DFT results

EAM (force field) predicts that trigonal AgAl3Ti2 [No. 156] has a V/N of 17.2 Å3/atom.
MACE-MPA-0 (machine-learned potential) predicts that Y3Ag3Si2Ge [P-62m] has a V/N of 20.5 Å3/atom.
PBEsol gives monoclinic Ga3Hf4SiTa4 [No. 3] a V/N of 17.4 Å3/atom.
SevenNet-l3i5 (machine-learned potential) gives orthorhombic AgCu12Ge2Ni [No. 44] a V/N of 12.6 Å3/atom.
HSE06 gives tetragonal Lu2O5Sr3Te [No. 123] a V/N of 19.1 Å3/atom.
PBEsol predicts that rhombohedral ordered InP0.75Sb0.25 [No. 160] has a V/N of 27.5 Å3/atom.
PET-OMat-S (machine-learned potential) predicts that monoclinic CoGe4Hf2Nb2Ni [No. 8] has a V/N of 16.0 Å3/atom.
PET-OMAD-S (machine-learned potential) gives tetragonal Ag2Al [No. 129] a V/N of 16.3 Å3/atom.
r2SCAN predicts that tetragonal Cu3Pt [No. 139] has a V/N of 12.5 Å3/atom.
PET-OMat-S (machine-learned potential) predicts that In6Al2N4AsP3 [Cm] has a V/N of 21.7 Å3/atom.
r2SCAN predicts that trigonal GeIKO6 [No. 149] has a V/N of 14.7 Å3/atom.
PET-OMat-S (machine-learned potential) predicts that tetragonal Cu4Si [No. 87] has a V/N of 11.9 Å3/atom.